Calculated properties

DFT (LDA) run on perovskite-phase LaLuO3, film orientation: (001), biaxial strain: -1%, space group: P21/m, axes: pseudocubic with a ≤ b, single domain, fixed strain, 0 K (remark: not checked against measurements) finished: permittivity between fields of ±1 MV/cm (normal to the film) = 28.8, polarization induced by 1 MV/cm (normal to the film) = 2.46 μC/cm², energy density stored at 1 MV/cm (normal to the film) = 1.24 J/cm³
r2SCAN+rVV10 with PBEsol's Born charges and ε∞ run on Ta/N co-doped SrTiO3 perovskite (1 Ta replacing Ti and 1 N replacing O per 8 f.u.), lowest-energy configuration found, zero stress, space group P1, pseudocubic axes a ≤ b ≤ c, single-domain response at 0 K and constant strain (remark: this method missed its lab check; seems to include a switch that may be irreversible; the cell is polar, so this may be a frozen ferroelectric's response; omits the quantum motion that keeps real SrTiO3 non-polar) finished: permittivity between fields of ±1 MV/cm (along a) = 199, polarization induced by 1 MV/cm (along a, in the stiffer sense) = 11.69 μC/cm², energy density stored at 1 MV/cm (along a, in the stiffer sense) = 4.57 J/cm³, polarization induced by 1 MV/cm (along a, in the softer sense) = 23.30 μC/cm², energy density stored at 1 MV/cm (along a, in the softer sense) = 4.09 J/cm³
DFT (LDA) run on anatase TiO2 co-doped with 1 Al and 1 Ta on Ti sites per 16 formula units, lowest arrangement found, stress-free, space group Pmm2, the ideal anatase cell's axes a ≤ b, single domain at 0 K and fixed strain (remark: the same calculation in r2SCAN+rVV10 missed its lab check) finished: permittivity between fields of ±1 MV/cm (along b) = 46.2, polarization induced by 1 MV/cm (along b) = 4.00 μC/cm², energy density stored at 1 MV/cm (along b) = 1.99 J/cm³
DFT (LDA) run on perovskite SrTiO3 with 3 Ba for Sr in 4 formula units, lowest arrangement found, (001) film at +1% biaxial strain, space group Pmm2, pseudocubic axes a ≤ b, single domain at 0 K and fixed strain (remark: the same calculation in r2SCAN+rVV10 missed its lab check; for one orientation of the dopants; the cell is polar, so this may be a frozen ferroelectric's response; omits the quantum motion that keeps real SrTiO3 non-polar) finished: permittivity between fields of ±1 MV/cm (normal to the film) = 150, polarization induced by 1 MV/cm (normal to the film) = 13.22 μC/cm², energy density stored at 1 MV/cm (normal to the film) = 5.48 J/cm³
r2SCAN+rVV10 with PBEsol's Born charges and ε∞ run on rutile-type TiO2 with 2 substitutional Sc on the Ti sublattice and 1 vacancy on the O sublattice per 8-formula-unit cell, epitaxial (110) film at 0% biaxial strain, lowest in energy of the configurations tested, Imm2, referred to ideal rutile axes, a ≤ b, mechanically clamped monodomain at 0 K (remark: this method missed its lab check; for one orientation of the dopants; undoped rutile TiO2 comes out much too soft) finished: permittivity between fields of ±1 MV/cm (normal to the film) = 19.1, polarization induced by 1 MV/cm (normal to the film, in the stiffer sense) = 1.57 μC/cm², energy density stored at 1 MV/cm (normal to the film, in the stiffer sense) = 0.78 J/cm³
DFT (LDA) run on rock-salt MgO with 2 Ca for Mg in 16 formula units, one quasi-random cell, stress-free, space group Fmmm, pseudocubic axes a ≤ b ≤ c, single domain at 0 K and fixed strain (remark: not checked against measurements; r2SCAN+rVV10 misses the rise in permittivity seen in real (Be,Mg)O films) finished: permittivity between fields of ±1 MV/cm (along c) = 11.4, polarization induced by 1 MV/cm (along c) = 0.92 μC/cm², energy density stored at 1 MV/cm (along c) = 0.46 J/cm³
DFT (LDA) run on superlattice built from repeated rutile TiO2/ZrO2 (100) bilayers, 1 and 3 cation planes in turn, stress-free, space group P2, the ideal rutile cell's axes, single domain at 0 K and fixed strain (remark: the same calculation in r2SCAN+rVV10 missed its lab check; the cell is polar, so this may be a frozen ferroelectric's response; undoped rutile TiO2 comes out much too soft) finished: permittivity between fields of ±1 MV/cm (normal to the layers) = 36.7, polarization induced by 1 MV/cm (normal to the layers) = 3.16 μC/cm², energy density stored at 1 MV/cm (normal to the layers) = 1.58 J/cm³
r2SCAN+rVV10 with PBEsol's Born charges and ε∞ run on rutile-type TiO2 with 2 substitutional Y on the Ti sublattice and 1 vacancy on the O sublattice per 8-formula-unit cell, fully strained single-domain (101) epilayer on IrO2, lowest-energy configuration sampled, SG P1, axes as in ideal rutile, at 0 K and constant strain (remark: this method missed its lab check; the rutile cell is partly reconstructed; the cell is polar, so this may be a frozen ferroelectric's response; undoped rutile TiO2 comes out much too soft) finished: permittivity between fields of ±1 MV/cm (normal to the film) = 45.7, polarization induced by 1 MV/cm (normal to the film, in the stiffer sense) = 3.90 μC/cm², energy density stored at 1 MV/cm (normal to the film, in the stiffer sense) = 1.94 J/cm³
DFT-PBEsol run on anatase TiO2/HfO2 (100) superlattice, 1 and 1 cation planes in turn, stress-free, space group P21/m, the ideal anatase cell's axes, single domain at 0 K and fixed strain (remark: the same calculation in r2SCAN+rVV10 missed its lab check) finished: permittivity between fields of ±1 MV/cm (normal to the layers) = 22.4, polarization induced by 1 MV/cm (normal to the layers) = 1.90 μC/cm², energy density stored at 1 MV/cm (normal to the layers) = 0.95 J/cm³
r2SCAN+rVV10 with PBEsol's Born charges and ε∞ run on rutile TiO2 codoped with 1 Y_Ti and 1 F_O per 16 f.u., most stable configuration found, fully relaxed cell, monoclinic Cm, parent rutile axes with a ≤ b, monodomain, constant strain, T = 0 K (remark: this method missed its lab check; the rutile cell can't hold a distortion that may lower it; functionals disagree on how polar it is; seems to include a switch that may be irreversible; the cell is polar, so this may be a frozen ferroelectric's response; undoped rutile TiO2 comes out much too soft) finished: permittivity between fields of ±1 MV/cm (along b) = 240, polarization induced by 1 MV/cm (along b, in the stiffer sense) = 16.32 μC/cm², energy density stored at 1 MV/cm (along b, in the stiffer sense) = 6.43 J/cm³, polarization induced by 1 MV/cm (along b, in the softer sense) = 26.07 μC/cm², energy density stored at 1 MV/cm (along b, in the softer sense) = 7.67 J/cm³
DFT (LDA) run on perovskite CaHfO3, (001) film at +1% biaxial strain, space group P21/m, pseudocubic axes a ≤ b, single domain at 0 K and fixed strain (remark: not checked against measurements) finished: permittivity between fields of ±1 MV/cm (normal to the film) = 22.9, polarization induced by 1 MV/cm (normal to the film) = 1.94 μC/cm², energy density stored at 1 MV/cm (normal to the film) = 0.97 J/cm³
DFT-PBEsol run on rutile TiO2 codoped with 1 Al_Ti and 1 F_O per 8 f.u., lowest-energy configuration found, (110) film under 0% biaxial strain, space group Cm, ideal rutile axes with a ≤ b, single domain at 0 K and constant strain (remark: the same calculation in r2SCAN+rVV10 missed its lab check; the field probably drives it into or near another form; the cell is polar, so this may be a frozen ferroelectric's response; undoped rutile TiO2 comes out much too soft) finished: permittivity between fields of ±1 MV/cm (normal to the film) = 148, polarization induced by 1 MV/cm (normal to the film, in the stiffer sense) = 6.47 μC/cm², energy density stored at 1 MV/cm (normal to the film, in the stiffer sense) = 3.06 J/cm³
DFT (LDA) run on periodic (111) heterostructure of alternating SrTiO3 and SrSnO3 perovskite layers, cation planes per layer: 3/1, cell: stress-free, space group: C2/m, axes: pseudocubic a ≤ b ≤ c, T: 0 K, single domain, constant strain (remark: the same calculation in r2SCAN+rVV10 missed its lab check; its symmetry isn't settled; omits the quantum motion that keeps real SrTiO3 non-polar) finished: permittivity between fields of ±1 MV/cm (normal to the layers) = 49.4, polarization induced by 1 MV/cm (normal to the layers) = 4.29 μC/cm², energy density stored at 1 MV/cm (normal to the layers) = 2.13 J/cm³
DFT (LDA) run on Lu-doped, O-deficient anatase TiO2 (2 Lu_Ti + 1 V_O in 8 f.u.), most stable configuration found, cell and ions fully relaxed, P1 symmetry, ideal anatase axes (a ≤ b), single-domain response at fixed strain, T = 0 K (remark: the same calculation in r2SCAN+rVV10 missed its lab check; the anatase cell is probably only metastable; the anatase cell is partly reconstructed) finished: permittivity between fields of ±1 MV/cm (along b) = 20.7, polarization induced by 1 MV/cm (along b, in the stiffer sense) = 1.74 μC/cm², energy density stored at 1 MV/cm (along b, in the stiffer sense) = 0.86 J/cm³, polarization induced by 1 MV/cm (along b, in the softer sense) = 1.76 μC/cm², energy density stored at 1 MV/cm (along b, in the softer sense) = 0.88 J/cm³
r2SCAN+rVV10 with PBEsol's Born charges and ε∞ run on rock-salt MgO with 4 Ba for Mg in 16 formula units, one quasi-random cell, stress-free, space group P1, pseudocubic axes a ≤ b ≤ c, single domain at 0 K and fixed strain (remark: not checked against measurements; the rock-salt cell is probably only metastable; the rock-salt cell is partly reconstructed; r2SCAN+rVV10 misses the rise in permittivity seen in real (Be,Mg)O films) finished: permittivity between fields of ±1 MV/cm (along a) = 17.3, polarization induced by 1 MV/cm (along a, in the stiffer sense) = 1.40 μC/cm², energy density stored at 1 MV/cm (along a, in the stiffer sense) = 0.70 J/cm³, polarization induced by 1 MV/cm (along a, in the softer sense) = 1.48 μC/cm², energy density stored at 1 MV/cm (along a, in the softer sense) = 0.75 J/cm³
r2SCAN+rVV10 with PBEsol's Born charges and ε∞ run on rutile TiO2, (001) film strained 50% of the way to the lattice of RuO2, space group P42/mnm, the ideal rutile cell's axes a ≤ b, single domain at 0 K and fixed strain (remark: this method missed its lab check; undoped rutile TiO2 comes out much too soft) finished: permittivity between fields of ±1 MV/cm (normal to the film) = 251, polarization induced by 1 MV/cm (normal to the film) = 22.14 μC/cm², energy density stored at 1 MV/cm (normal to the film) = 10.10 J/cm³
r2SCAN+rVV10 with PBEsol's Born charges and ε∞ run on RP-structured Ca2TiO4, film orientation: (001), biaxial strain: +2%, SG: P42/ncm, axes: ideal RP cell, a ≤ b, T: 0 K, single domain, constant strain (remark: this method missed its lab check) finished: permittivity between fields of ±1 MV/cm (normal to the film) = 17.8, polarization induced by 1 MV/cm (normal to the film) = 1.48 μC/cm², energy density stored at 1 MV/cm (normal to the film) = 0.74 J/cm³
DFT (LDA) run on perovskite-phase SrTiO3, (110) film at +3% biaxial strain, space group Cc, pseudocubic axes a ≤ b, single domain at 0 K and fixed strain (remark: the same calculation in r2SCAN+rVV10 missed its lab check; seems to include a switch that may be irreversible; the cell is polar, so this may be a frozen ferroelectric's response; omits the quantum motion that keeps real SrTiO3 non-polar) finished: permittivity between fields of ±1 MV/cm (normal to the film) = 221, polarization induced by 1 MV/cm (normal to the film) = 19.44 μC/cm², energy density stored at 1 MV/cm (normal to the film) = 3.58 J/cm³
DFT (LDA) run on anatase TiO2 co-doped with 1 La and 1 Ta on Ti sites per 8 formula units, most stable configuration found, cell and ions fully relaxed, P1 symmetry, ideal anatase axes (a ≤ b), single-domain response at fixed strain, T = 0 K (remark: the same calculation in r2SCAN+rVV10 missed its lab check; the cell is polar, so this may be a frozen ferroelectric's response) finished: permittivity between fields of ±1 MV/cm (along a) = 40.8, polarization induced by 1 MV/cm (along a, in the stiffer sense) = 3.41 μC/cm², energy density stored at 1 MV/cm (along a, in the stiffer sense) = 1.68 J/cm³, polarization induced by 1 MV/cm (along a, in the softer sense) = 3.63 μC/cm², energy density stored at 1 MV/cm (along a, in the softer sense) = 1.83 J/cm³
DFT-PBEsol run on rutile-type TiO2 with 2 substitutional Bi on the Ti sublattice and 1 vacancy on the O sublattice per 8-formula-unit cell, most stable configuration found, fully relaxed cell, monoclinic Cm, parent rutile axes with a ≤ b, monodomain, constant strain, T = 0 K (remark: the same calculation in r2SCAN+rVV10 missed its lab check; the cell is polar, so this may be a frozen ferroelectric's response; undoped rutile TiO2 comes out much too soft) finished: permittivity between fields of ±1 MV/cm (along c) = 39.4, polarization induced by 1 MV/cm (along c, in the stiffer sense) = 3.38 μC/cm², energy density stored at 1 MV/cm (along c, in the stiffer sense) = 1.68 J/cm³, polarization induced by 1 MV/cm (along c, in the softer sense) = 3.43 μC/cm², energy density stored at 1 MV/cm (along c, in the softer sense) = 1.72 J/cm³
r2SCAN+rVV10 with PBEsol's Born charges and ε∞ run on RP-structured Sr5Ti4O13, (001) film at +3% biaxial strain, space group Cmc21, the ideal Ruddlesden-Popper cell's axes a ≤ b, single domain at 0 K and fixed strain (remark: this method missed its lab check; the cell is polar, so this may be a frozen ferroelectric's response) finished: permittivity between fields of ±1 MV/cm (normal to the film) = 29.9, polarization induced by 1 MV/cm (normal to the film) = 2.56 μC/cm², energy density stored at 1 MV/cm (normal to the film) = 1.28 J/cm³
r2SCAN+rVV10 with PBEsol's Born charges and ε∞ run on Sr2TiO4 in the Ruddlesden-Popper structure with 1 substitutional Ba on the Sr sublattice per 4-formula-unit cell, stress-free, space group P4mm, the ideal Ruddlesden-Popper cell's axes a ≤ b, single domain at 0 K and fixed strain (remark: this method missed its lab check) finished: permittivity between fields of ±1 MV/cm (along b) = 79.1, polarization induced by 1 MV/cm (along b) = 6.92 μC/cm², energy density stored at 1 MV/cm (along b) = 3.30 J/cm³
DFT-PBEsol run on Zr-doped rutile TiO2 (1 Zr replacing Ti in 8 formula units), (001)-oriented film under -2% biaxial strain, space group C2/m, axes of the ideal rutile cell with a ≤ b, single domain, 0 K, constant strain (remark: the same calculation in r2SCAN+rVV10 missed its lab check; functionals disagree on whether it's polar; undoped rutile TiO2 comes out much too soft) finished: permittivity between fields of ±1 MV/cm (normal to the film) = 269, polarization induced by 1 MV/cm (normal to the film) = 23.71 μC/cm², energy density stored at 1 MV/cm (normal to the film) = 9.93 J/cm³
DFT-PBEsol run on perovskite (SrTiO3)_4 cell with Sc occupying 1 and Ta occupying 1 of the Ti positions, lowest-energy configuration found, zero stress, space group P1, pseudocubic axes a ≤ b ≤ c, single-domain response at 0 K and constant strain (remark: the same calculation in r2SCAN+rVV10 missed its lab check; functionals disagree on how polar it is; seems to include a switch that may be irreversible; the cell is polar, so this may be a frozen ferroelectric's response; omits the quantum motion that keeps real SrTiO3 non-polar) finished: permittivity between fields of ±1 MV/cm (along b) = 180, polarization induced by 1 MV/cm (along b, in the stiffer sense) = 5.37 μC/cm², energy density stored at 1 MV/cm (along b, in the stiffer sense) = 2.47 J/cm³, polarization induced by 1 MV/cm (along b, in the softer sense) = 26.36 μC/cm², energy density stored at 1 MV/cm (along b, in the softer sense) = 3.58 J/cm³